Simulation summary

With r²SCAN, we obtain for Ni replacing Cu (next to 4 Cu and 8 Rh) in Rh₄Cu₅ in I4/mmm, No. 139 (substituted fraction x = 1/15) a cell length a of 7.859 angstrom, a c-axis length of 3.666 angstrom, a doped-site bond distance d_avg, averaged over the 12 nearest neighbours of 2.610 angstrom and a lattice volume change on a per-atom basis of -0.347 %.
With r²SCAN, we obtain for Ni replacing Pd in Sc₃Pd₂Zn₇ in C2/m, No. 12 (substituted fraction x = 1/6) a near-Fermi-level density of states (DOS, window half-width ≈ 0.4 eV) of 0.698 states/eV per atom.
Calculations on Be substituting for Sn in Ta3Sn in Pm-3n (12.5% Be) with r²SCAN (remark: doubtful: the average over energy may be far from the value at the Fermi level itself, and can even change the other way) yield a near-Fermi-level density of states (DOS, window half-width ≈ 0.4 eV) of 0.967 states/eV per atom.
With PBEsol, we obtain for calcium zirconium oxide (CaZrO₃) in R3c, No. 161 a lowest zone-centre optic mode frequency (negative when imaginary) of 176.5 cm-1, an ε∞ (isotropic average) of 4.529, a mean long-wavelength refractive index of 2.128 and a refractive index difference ne − no of -0.042. In experiments on CaZrO3 (orthorhombic perovskite, Pnma), the refractive index is 2.06 (at 589 nm, greatest principal value).
With r²SCAN, we obtain for Sc4RuAg3 in P4/mmm an atomic volume of 19 Å3/atom.
With r²SCAN, we obtain for the (001) surface of Ca₂RhF₈ in C2/m, No. 12 (thickness t = 8.5 Å) a surface energy per unit area of 0.5 J m⁻².
Calculations on Ga substituting for Zr in rock-salt ZrC in Fm-3m (1 in 16) with r²SCAN yield a substitution energy E_sub of 6.0 eV.
With LAK, we obtain for a neutral H interstitial in HfTaC2 in R-3m (28-atom cell) a near-Fermi-level density of states (DOS, window half-width ≈ 0.4 eV) of 0.241 states/eV per atom.
With SevenNet-l3i5 (machine-learned potential), we obtain for Rh5CuAl4 in P4/mmm a bulk modulus K of 199 GPa.
Calculations on Sb replacing Si (site 2 of 2) in MgBeSi₂As₄ in I4̄, No. 82 (substituted fraction x = 1/16) with PET-OMAD-S (machine-learned potential) yield a substitution energy E_sub of 0.8 eV.
With MACE-MPA-0 (machine-learned potential), we obtain for Nb replacing Hf in HfTi₄Al₂C₃ in R3m, No. 160 (substituted fraction x = 1/4) a substitution energy E_sub of -0.1 eV.
Calculations on the (010) surface of Mg₂TaN₃ in C2/m, No. 12 (thickness t = 9.2 Å) with HSE06 yield a valence band maximum below the vacuum level of 5.1 eV.